Q: What does r2SCAN meta-GGA give for Cu3AsSe4 in P-43m (at 0.5 GPa)?
A: The V/N is 21.3 Å^3/atom.